First-principles data

Formula	Space group	System	Functional	Result
orthorhombic intermetallic Y₅Ir₂Ga	Fmmm, orthorhombic	zinc dopant on a gallium site (ZnGa), 1/4 substitution	PET-MAD-S 1.6 (machine-learned potential)	substitutional energy 0.85 eV
orthorhombic RbSr₂BiO₅ (rubidium strontium bismuth oxide)	Immm, orthorhombic	-	DFT-PBEsol	formation energy -1.99 eV atom⁻¹